Calculated properties

crystal	symmetry	case	method	remark	highest optical phonon frequency at Γ [cm-1]
HgZn3SeTe3	R3m	-	r²SCAN	without LO-TO splitting	216
MgPb3S4	C2/m	-	GGA-PBEsol	without LO-TO splitting	252
In4Al2AsSb5	P3m1	-2% biaxial strain in the (0001) plane	PET-OMat-S (machine-learned potential)	without LO-TO splitting	308
TiP2O6F2	P-3m1	(0001) in-plane biaxial strain of -0.75%	r²SCAN+D3(BJ)	without LO-TO splitting	1188
NaLiSrBr4	Cm	at 3 GPa	GGA-PBEsol	without LO-TO splitting	271
InAl2B2N5	Imm2	+1.5% uniaxial strain along [001]	MACE-MPA-0+D3(BJ) (machine-learned potential)	without LO-TO splitting	893
ScCuOS	P4/nmm	-	PET-OMat-S (machine-learned potential)	without LO-TO splitting	560
1T-tin diselenide	P-3m1	uniaxial strain ∥ [0001]: +2%	rev-vdW-DF2	without LO-TO splitting	238
Mg2Cu3Sb	R-3m	-	r²SCAN	without LO-TO splitting	271
VB2	R-3m	-	r²SCAN	without LO-TO splitting	989
YBrCl2	P1	-	LDA	without LO-TO splitting	280
WPd3In2	P4/mmm	-	r²SCAN	without LO-TO splitting	176
BaAg2SnS2Se2	C2	-	GGA-PBEsol	without LO-TO splitting	332
CuYSn	P63mc	-	r²SCAN	without LO-TO splitting	195
TiAg2In	P4mm	-	GGA-PBEsol	without LO-TO splitting	218
MgAu2SnTe4	I-4	-	LDA	without LO-TO splitting	254
CoRh7	Fm-3m	-	r²SCAN	not the ground state; without LO-TO splitting	252
YAl3O6	R3	uniaxial strain ∥ [0001]: +2.25%	r²SCAN+D3(BJ)	without LO-TO splitting	765
SnSe3	P4/mmm	-	PET-OMat-S (machine-learned potential)	without LO-TO splitting	143
CdHg4Se3Te2	Imm2	(001) in-plane biaxial strain of +0.8%	Stillinger-Weber (force field)	without LO-TO splitting	230
CuPdAs	F-43m	-	HSE	without LO-TO splitting	198
Ga2AlP2As	P-3m1	at 6 GPa	GGA-PBEsol	without LO-TO splitting	306
LiZnNO4	I-4	-	GGA-PBEsol	without LO-TO splitting	912
ZrTiP2O	C2/m	-	SevenNet-0 (machine-learned potential)	without LO-TO splitting	588
GeNbSi2C3Sn	Cm	-	r²SCAN	without LO-TO splitting	756
Ag2GeSeTe	P21/m	-	SevenNet-0 (machine-learned potential)	without LO-TO splitting	215
tantalum pentoxide	Cmmm	initial space group P2/m	r²SCAN	without LO-TO splitting	859
InAl4P4Sb	R3m	-	r²SCAN	without LO-TO splitting	463
CoSc3N	Pm-3m	-	PET-OMat-S (machine-learned potential)	without LO-TO splitting	468
WMoSi	Pmmn	-	GGA-PBEsol	without LO-TO splitting	432
Sr3PBr3	Pm-3m	-	r²SCAN	without LO-TO splitting	195
VGaFe2	P4/mmm	-	GGA-PBEsol	without LO-TO splitting	332